Computed values

## quartz-type BPO4
r2SCAN+rVV10 results
magnetic moment per atom: 0.00 μ_B/atom

## MgHgSi2P4 (I-4, No. 82)
r2SCAN+rVV10 results
enthalpy of formation: -0.32 eV/atom

## Mg2HgSe3 (P-4m2)
r2SCAN+rVV10 results
rigidity modulus: 15 GPa
modulus of elasticity: 42 GPa

## TbZrSb (I4/mmm)
r2SCAN+rVV10 results
bulk modulus B: 87 GPa